Simulation summary

We ran r2SCAN+SOC on monoclinic Au1 Pt2 Zn6(100) (C2/m, No. 12) (8.1 Å film) and found that its work function is 4.46 eV. When hexagonal C2 In1 Si1 Ti4(11-20) (P-6m2, No. 187) (4.6 Å film) is calculated with HSE06, the work function is 3.63 eV. When tetragonal As2 Pd1 Zr1(101) (P4/nmm, No. 129) (14.2 Å film) is calculated with r2SCAN, the work function is 4.85 eV. We ran PBEsol on the (11-20) surface of FePt2Ni2 (R3m) (8.0 Å film) and found that its work function is 4.93 eV. When tetragonal In1 Pt3(100) (I4/mmm, No. 139) (8.1 Å film) is calculated with HSE06, the work function is 5.03 eV. We ran PBEsol+SOC on monoclinic Co2 Ni3 Pt5(100) (C2/m, No. 12) (4.1 Å film) and found that its work function is 4.98 eV. We ran PBEsol on orthorhombic Ge1 Si5 V1 W2(010) (Fmm2, No. 42) (6.8 Å film) and found that its work function is 4.52 eV. We ran PBEsol on tetragonal Ga1 Ni3 Pt4(100) (I4/mmm, No. 139) (7.7 Å film) and found that its work function is 5.27 eV.